Calculated properties

Formula & Space group & Functional & Result \\
\hline
hexagonal La$_6$PtSb$_2$ & P$\bar{6}$2m, #189 & r2SCAN+rVV10 & first-neighbor distance r(La–Pt) 3.01 angstrom; first-neighbor distance r(La–Sb) 3.38 angstrom \\
NiPt5Te12 & C2/m & r2SCAN+rVV10 & first-neighbor distance r(Ni–Te) 2.60 angstrom; first-neighbor distance r(Pt–Te) 2.67 angstrom \\
monoclinic TcAl$_4$ & Cm, #8 & r2SCAN & first-neighbor distance r(Tc–Al) 2.47 angstrom; shortest Al–Al distance 2.58 angstrom \\
orthorhombic ordered Cs$_{0.5}$Rb$_{1.5}$Se & Pmc2$_1$, #26 & r2SCAN+rVV10 & first-neighbor distance r(Rb–Se) 3.32 angstrom; first-neighbor distance r(Cs–Se) 3.60 angstrom \\
TiNF & Pmmn & r2SCAN+rVV10 & first-neighbor distance r(Ti–N) 1.99 angstrom; first-neighbor distance r(Ti–F) 2.02 angstrom \\
orthorhombic Ba$_2$Mg$_5$Ga$_3$ & Ibam, #72 & r2SCAN & first-neighbor distance r(Mg–Ga) 2.75 angstrom; first-neighbor distance r(Ba–Mg) 3.54 angstrom \\
SmCu2Si2 & I4/mmm & r2SCAN & shortest Si–Si distance 2.38 angstrom; first-neighbor distance r(Cu–Si) 2.39 angstrom; first-neighbor distance r(Sm–Si) 3.08 angstrom \\
orthorhombic CsCe$_2$S$_6$ & Immm, #71 & r2SCAN+rVV10 & shortest S–S distance 2.09 angstrom; first-neighbor distance r(Ce–S) 2.80 angstrom; first-neighbor distance r(Cs–S) 3.54 angstrom \\
triclinic PbU$_3$O$_8$ & P$\bar{1}$, #2 & r2SCAN+U & first-neighbor distance r(U–O) 2.14 angstrom; first-neighbor distance r(Pb–O) 2.52 angstrom \\
tetragonal Zr$_5$RuSb$_2$ & I4/mcm, #140 & r2SCAN & first-neighbor distance r(Zr–Ru) 2.80 angstrom; shortest Zr–Zr distance 2.82 angstrom; first-neighbor distance r(Zr–Sb) 2.92 angstrom \\
tetragonal Fe$_3$Ni$_{12}$Cu & P4/mmm, #123 & r2SCAN & first-neighbor distance r(Fe–Ni) 2.45 angstrom; first-neighbor distance r(Ni–Cu) 2.48 angstrom; shortest Ni–Ni distance 2.48 angstrom \\
rhombohedral Tl$_3$NbSe$_3$S & R3m, #160 & r2SCAN+rVV10 & first-neighbor distance r(Nb–S) 2.26 angstrom; first-neighbor distance r(Nb–Se) 2.41 angstrom; first-neighbor distance r(Tl–S) 3.09 angstrom \\
tetragonal Sr$_2$Pd$_3$ZnGa$_4$ & P$\bar{4}$m2, #115 & r2SCAN & first-neighbor distance r(Pd–Ga) 2.55 angstrom; first-neighbor distance r(Zn–Ga) 2.56 angstrom; first-neighbor distance r(Sr–Ga) 3.36 angstrom \\
orthorhombic Sc$_5$Si$_2$Bi$_2$ & Cmce, #64 & r2SCAN & first-neighbor distance r(Sc–Si) 2.76 angstrom; first-neighbor distance r(Sc–Bi) 3.00 angstrom \\
monoclinic Cs$_2$PuS$_3$ & P2$_1$/m, #11 & r2SCAN+rVV10 & first-neighbor distance r(Pu–S) 2.56 angstrom; first-neighbor distance r(Cs–S) 3.37 angstrom \\
orthorhombic MoRh$_5$Pt$_6$ & Immm, #71 & r2SCAN & first-neighbor distance r(Rh–Pt) 2.68 angstrom; first-neighbor distance r(Mo–Rh) 2.69 angstrom; shortest Rh–Rh distance 2.69 angstrom; shortest Pt–Pt distance 2.73 angstrom \\